First-principles data

When orthorhombic Cs2TaF4 [Fmmm] is calculated with DFT-LDA, the ΔE_f is -2.52 eV per atom.

When HfO2 [C2/m] is calculated with DFT-LDA (remark: doubtful: it includes the strain energy of another functional's geometry), the ΔE_f is -3.88 eV per atom. Experiment gives HfO2 (phase not stated) a formation enthalpy of -1118 kJ/mol (298 K).

When rhombohedral ScBN2 [R3m] is calculated with TM, the ΔE_f is -0.71 eV per atom.

When tetragonal ZrTiFe2 [P4/mmm] is calculated with PET-OMat-S (machine-learned potential), the ΔE_f is -0.28 eV per atom.

When cubic K2HfTeO6 [Fm-3m] is calculated with DFT (PBEsol), the ΔE_f is -2.14 eV per atom.

When orthorhombic Hf3CP2 [Immm] is calculated with DFT (r2SCAN), the ΔE_f is -1.21 eV per atom.

When hexagonal WZrGe2 [P-6m2] is calculated with optB88-vdW, the ΔE_f is -0.06 eV per atom.

When tetragonal VRuNi2 [P4/mmm] is calculated with RPA@r²SCAN, the ΔE_f is -0.18 eV per atom.

When orthorhombic Pt2CuIn [Pmmm] is calculated with hybrid DFT (HSE06) (remark: doubtful: it includes the strain energy of another functional's geometry), the ΔE_f is -0.49 eV per atom.

We ran DFT (r2SCAN) on orthorhombic K2OsO2Br3Cl [Fmm2] and found that its ΔE_f is -1.36 eV per atom.

We ran DFT (r2SCAN) on LiZr3 [P63/mmc] and found that its ΔE_f is 0.27 eV per atom.

We ran PET-OMAD-S (machine-learned potential) on orthorhombic Ta3V3Se4 [Amm2] (remark: doubtful: it includes the strain energy of another functional's geometry) and found that its ΔE_f is -0.56 eV per atom.